## molecular O2 trapped interstitially in an amorphous In/Ga/Zn oxide, In:Ga:Zn = 2:1:1, averaged over sites bordering voids
HSE results
remark: a learned potential made the glass; not checked against measurements, and a related check on crystals missed
transition level below conduction band (0/-2): 0.52 eV
transition level below conduction band (0/-1): 0.58 eV
transition level below conduction band (-1/-2): 0.45 eV

## O at an interstitial site in amorphous In-Ga-Zn oxide (In:Ga:Zn = 4:2:3 at. ratio), at a site where it rests at charge 0 as a peroxide ion, with O bonded to In at 2.12 Å, In at 2.20 Å, In at 2.55 Å, and O bonded to Zn at 1.94 Å, In at 2.18 Å, Ga at 2.23 Å
r²SCAN results
remark: a learned potential made the glass; not checked against measurements, and a related check on crystals missed; a single hole may be bound too weakly; one site in one model; includes a lasting rearrangement of the glass
transition level below conduction band (0/-1): 0.47 eV
transition level below conduction band (-1/-2): 0.88 eV
transition level above valence band (0/-1): 0.79 eV
transition level above valence band (-1/-2): 0.37 eV